DFT results

When Co1 Cu3 Ni1 (I4mm, no. 107) is calculated with HSE06 (remark: doubtful: the cells may be in different spin or electronic states, so their differences needn't come from the stated change), the net magnetic moment μ is 0.51 μB/atom.
When the perovskite InCrO3 (0 0 1) surface (slab thickness = 10.3 Å) is calculated with LDA+U (remark: not the ground state; doubtful: it includes the strain energy of another functional's geometry), the surface formation energy is 1.93 J m⁻².
We ran r²SCAN on Ti-site Sc in beta-aluminium titanate (Cmcm, no. 63) (1-in-6 replacement) and found that its unit-cell edge length a is 3.616 Å, its unit-cell parameter b is 9.379 Å, its c is 9.658 Å, its mean dopant–neighbour distance over the 6 closest atoms is 2.067 Å and its change in cell volume per atom is 0.871 %.
When Ge2 Mn6 P1 (P-62m, no. 189) is calculated with PBEsol+DMFT, the largest long-lived d-shell local moment in the paramagnetic state is 3.045 μ_B and the max. instantaneous d moment is 3.308 μ_B.